Crystal, System, Functional, Remark, Result
bare Ru(0001) slab, "N atom (bonded to 2 C and Hf, and to Ru of the surface; one of 3 alike) of intact adsorbed Hf(NMe2)4, adsorbed at a surface density of 0.99 × 10¹⁴ per cm²", r2SCAN+rVV10, -, N-C bond length (min) 1.46 angstrom; longest N–C bond length 1.47 angstrom; N–Hf bond length 2.14 angstrom; adsorbate–substrate bond distance d(N–Ru) 2.22 angstrom; vertical position with respect to the top non-H surface atom prior to adsorption 2.3 angstrom
α-cristobalite SiO2(101) with 2.4 OSiMe3 and 2.4 OH per nm², "N atom (in C2H6N; bonded to 2 C, and to Si of the surface) of reacted Sn(NMe2)4 (split into C4H12N2Sn (with no bond to the surface), C2H6N (on Si) and C3H9N (with CH3 from the slab, with no bond to the surface)), coverage 0.61 per nm²", r2SCAN+rVV10, one of several forms of this termination; other products may be lower, N-C bond length (min) 1.46 angstrom; longest N–C bond length 1.47 angstrom; adsorbate–substrate bond distance d(N–Si) 1.73 angstrom; vertical position with respect to the top non-H surface atom prior to adsorption -0.6 angstrom